Task: estimate the r²SCAN+rVV10 result for the reaction F* + H* → HF(g) (recombinative desorption) at two bonded surface atoms (Si-F and C-H) on 4H-SiC(11-20) passivated with hydrogen except at the sites involved (in-plane supercell area of 1.07 nm²) (remark: charges from the smooth valence density).
Answer: transition-state Bader charge of the reacting carbon atom -2.63 e, transition-state Bader charge of the reacting silicon atom 2.63 e, transition-state Bader charge of the reacting fluorine atom -0.79 e and transition-state Bader charge of the reacting hydrogen atom 0.70 e